monoclinic Hf₃CS₃ (space group P2₁/m) by r2SCAN+rVV10 -> bulk modulus 105 GPa
cubic LiNpRh₂ intermetallic (space group Fm3̄m) by r2SCAN -> bulk modulus 125 GPa
RhSnTe (space group P21/c) by r2SCAN+rVV10 -> bulk modulus 107 GPa
orthorhombic gallium aluminum nitride (GaAl₂N₃) (space group Cmc2₁) by r2SCAN+rVV10 -> bulk modulus 209 GPa
cubic yttrium nickel antimonide (Y₃Ni₃Sb₄) (space group I4̄3d) by PBEsol -> bulk modulus 93 GPa
orthorhombic HfIrZn intermetallic (space group Cmcm) by r2SCAN -> bulk modulus 181 GPa
cubic copper hafnium telluride (Cu₄HfTe₄) (space group P4̄3m) by r2SCAN -> bulk modulus 60 GPa
hexagonal MnOs intermetallic (space group P6̄m2) by r2SCAN -> bulk modulus 211 GPa
PbCuAsO4 (space group P-1) by r2SCAN+U+rVV10 -> bulk modulus 41 GPa
Mg2Zr5O12 (space group P-1) by r2SCAN+rVV10 -> bulk modulus 189 GPa
tetragonal hafnium titanium antimonide (HfTi₂Sb) (space group P4₂/mmc) by r2SCAN -> bulk modulus 114 GPa
orthorhombic La₂SiP (space group Cmcm) by r2SCAN+rVV10 -> bulk modulus 73 GPa